Simulation summary

- bare (0001) surface of hexagonal La2O3, etch step HCl(g) → Cl (on 2 La) + H (on 1 O), with the surface's La-O formed (HCl splitting its H-Cl bond, starting over La and O), 1.20 nm² surface cell: r2SCAN+rVV10 (remark: charges from the smooth valence density) total Bader charge of the atoms that came from the gas (with the products adsorbed) -0.15 e
- clean In0.5Ga0.5As(110) surface, etch step *AsH + HF(g) → F (on 1 Ga) + *AsH-H (HF splitting its H-F bond; once the site has reacted with 1 HF), 1.46 nm² surface cell: r2SCAN+rVV10 (remark: the alloy is an ordered stand-in; charges from the smooth valence density) total Bader charge of the atoms that came from the gas (with the products adsorbed) -0.88 e